Simulation summary

When the reaction Si-C + HF → Si-F + H-C of one molecule with one Si-C bond in hydrogenated amorphous silicon carbonitride (SiCN:H) with 39% H (modelled as Si36N22C28H54) (at one 1.89 Å bond picked for a low product, with the attacked Si bonded to 1 H, 1 N and 2 C, and the leaving C to 1 H and 3 Si at angles of 90°, 110° and 146° to the bond, at the transition state) is calculated with r2SCAN+rVV10 (remark: the glass is a bond-switching model), the net Bader charge of the silicon atom under attack is 2.82 e, the net atomic charge of the leaving C from Bader analysis is -1.90 e, the atoms-in-molecules (AIM) net charge of the molecule's fluorine is -0.81 e and the q_Bader(transferred H) is 0.40 e.
When the reaction Si-O + CH3OH → Si-OCH3 + H-O of one molecule with one Si-O bond in organosilica glass (SiCOH) with Si:CH3 = 3:2 (model composition Si27C18O45H54) (no molecule present yet, one scissile bond of 1.63 Å chosen for a low-energy TS, Si to be attacked linked to 4 O, leaving-group O linked to 2 Si at 134° to that bond) is calculated with r2SCAN+rVV10 (remark: the glass is a bond-switching model), the net Bader charge of the silicon atom under attack is 3.26 e and the net atomic charge of the leaving O from Bader analysis is -1.64 e.
We ran r2SCAN+rVV10 on the reaction Si-CH3 + HF → Si-F + CH4 of one molecule with one Si-CH3 bond in hydrogenated amorphous silicon carbide (SiC:H) with 42% H (modelled as Si40C44H60) (at one 1.88 Å bond picked as typical, with the attacked Si bonded to 4 C, and the leaving C to 3 H and 1 Si at angles of 106°, 108° and 120° to the bond, in the product) (remark: the glass is a bond-switching model) and found that its net Bader charge of the silicon atom under attack is 2.93 e and its atoms-in-molecules (AIM) net charge of the molecule's fluorine is -0.87 e.